transition-state theory on rev-vdW-DF2//r2SCAN+rVV10 gives the reaction O-H* + SiHCl3 → O-SiHCl2* + HCl on amorphous SiO<sub>2</sub> with a methylated surface, used as a model of SiOCH, having 2.8 Si-CH<sub>3</sub> and 1.4 OH per square nanometer (10 Pa gas pressure, 1.45 nm² cell) (remark: this method missed its lab check on sticking probabilities; a higher saddle may lie on the way; one patch of a glass that a learned potential made; the slab may have a lower form) a log10 of the net rate per site in s⁻¹ at 150 °C, ignoring competing reactions of -6.5, a log10 of the net rate per site in s⁻¹ at 250 °C, ignoring competing reactions of -5.4, a log10 of the net rate per site in s⁻¹ at 350 °C, ignoring competing reactions of -4.6 and a log10 of the net rate per site in s⁻¹ at 450 °C, ignoring competing reactions of -4.0.
HSE06 hybrid DFT gives the N_O defect in amorphous InGaZnO<sub>4</sub> with a low mass density of 5.24 g cm⁻³ (at the oxygen site bound to gallium at 1.81 and 1.86 Å and to zinc at 2.00 Å before defect formation) (remark: a learned potential made the glass; not checked against measurements, and a related check on crystals missed; a single hole may be bound too weakly; one site in one model) an E<sub>CBM</sub> - E(0/−1) of 0.16 eV and an E(0/−1) - E<sub>VBM</sub> of 2.43 eV.